First-principles data

At the r2SCAN meta-GGA level, a Zn atom (bonded to 4 O; 3.89 Å from the defect) at an O vacancy holding two H (charge 0; as two H on metals; the missing O was bonded to 3 In; nearest metals In at 1.9 Å, In at 2.2 Å, In at 2.3 Å, Zn at 2.9 Å and Zn at 3.2 Å) in amorphous In-Ga-Zn oxide (In:Ga:Zn = 4:2:3) (remark: such values missed their lab check; a learned potential made the glass) shows a quadrupole coupling C_Q of ⁶⁷Zn of 15.5 MHz and a field-gradient asymmetry η of 0.68.